Formula  Case  Method  Remark  n_Ti-O (areal density of electrode-to-oxide bonds) [per nm²]  Average length of interfacial Ti-O bonds between electrode and oxide [Å]
a stack of monoclinic HfO2(010) between TiN(001) electrodes with 3.7 more O per nm²  interface 1  r²SCAN  one small model of the interface  11.2  1.94